DFT results

| Formula | Space group | Case | Theory | Remark | Result |
|---|---|---|---|---|---|
| HfTi2SiO8 | Pm | +1.5% uniaxial strain along [010] | LDA | doubtful: the differences between the cells may be largely numerical noise or rounding | reciprocal of the direction-averaged inverse hole effective mass 1.704 m_e |
| GaIn3O6 | R3, #146 | - | LDA | doubtful | reciprocal of the direction-averaged inverse hole effective mass 1.671 m_e |
| AlGa6Sb7 | Imm2, #44 | under 1.5 GPa pressure | LDA | - | reciprocal of the direction-averaged inverse hole effective mass 0.071 m_e |
| In2BrI | Cm, #8 | -1% biaxial strain parallel to (001) | LDA | doubtful | reciprocal of the direction-averaged inverse hole effective mass 0.181 m_e |
| Zr2SrBaO6 | Pmm2, #25 | uniaxially strained by +1.5% along [001] | LDA | doubtful | reciprocal of the direction-averaged inverse hole effective mass 1.468 m_e |
| Sc4ZnCdO8 | F-43m, #216 | - | RPBE | doubtful | reciprocal of the direction-averaged inverse hole effective mass 0.992 m_e |
| Pb2AsNbO6 | Pmm2, #25 | - | GGA-PBE | - | reciprocal of the direction-averaged inverse hole effective mass 0.272 m_e |
| Hf2ZrBa3O9 | P4/mmm, #123 | - | GGA-PBE | doubtful | reciprocal of the direction-averaged inverse hole effective mass 1.170 m_e |
| Sn2GeSiO8 | I-4, #82 | - | GGA-PBEsol | doubtful | reciprocal of the direction-averaged inverse hole effective mass 8.422 m_e |
| ZrCs2Br3I3 | R3m, #160 | +1% biaxial strain parallel to (0001) | r²SCAN | - | reciprocal of the direction-averaged inverse hole effective mass 0.861 m_e; energy difference ΔE with respect to the unstrained lattice 0.431 meV per atom; direction-averaged in-plane stress σip (positive for tension) 0.195 GPa |
| SnGeSi2O8 | Immm, #71 | shear strain of +4.5% between the [001] and [100] directions | rSCAN | - | reciprocal of the direction-averaged inverse hole effective mass 1.329 m_e; energy difference ΔE with respect to the unstrained lattice 6.520 meV per atom; σ_shear 5.002 GPa |
| Hf2ZrTiSe8 | I-42m | - | TASK | - | reciprocal of the direction-averaged inverse hole effective mass 0.469 m_e |
| GaIn2ScO6 | R3, #146 | - | TPSS | - | reciprocal of the direction-averaged inverse hole effective mass 2.048 m_e |
| Al2YLaO6 | I-42m, #121 | under 1.5 GPa pressure | GGA-PBEsol | - | reciprocal of the direction-averaged inverse hole effective mass 1.052 m_e |
| Mo4SSe7 | Pm, #6 | - | r2SCAN+D3(BJ) | - | reciprocal of the direction-averaged inverse hole effective mass 0.900 m_e |
| Al3As2Sb | I-4m2 | +0.75% uniaxial strain along [001] | r2SCAN+D3(BJ) | - | reciprocal of the direction-averaged inverse hole effective mass 0.240 m_e |
| GaScN2 | R-3m, #166 | - | rev-vdW-DF2 | - | reciprocal of the direction-averaged inverse hole effective mass 0.624 m_e; G_VRH 97.43 GPa; E_VRH 252.2 GPa; elastic stiffness constant C11 406.2 GPa; elastic stiffness constant C12 125.4 GPa |
| Zn2GeO3 | P3m1, #156 | - | rev-vdW-DF2 | - | reciprocal of the direction-averaged inverse hole effective mass 1.945 m_e |
| rhodochrosite (manganese carbonate) | - | -1% biaxial strain parallel to (10-10) | GGA-PBE | doubtful | reciprocal of the direction-averaged inverse hole effective mass 3.446 m_e |
| W4SSe6Te | Cm | -0.75% biaxial strain in the (100) plane | optB88-vdW | - | reciprocal of the direction-averaged inverse hole effective mass 0.953 m_e |
| lithium niobate | C2/m, #12 | uniaxially strained by -0.5% along [010] | LDA | - | reciprocal of the direction-averaged inverse hole effective mass 1.450 m_e |
| molybdenum diselenide | - | atomically thin sheet | PBEsol+SOC | - | reciprocal of the direction-averaged inverse hole effective mass 0.582 m_e |
| GeSnSeTe | R3m, #160 | - | LDA | doubtful | reciprocal of the direction-averaged inverse hole effective mass 0.189 m_e |
| Sc5AlN6 | P31m | on the lattice of In5AlN6 | GGA-PBEsol | doubtful | reciprocal of the direction-averaged inverse hole effective mass 2.734 m_e |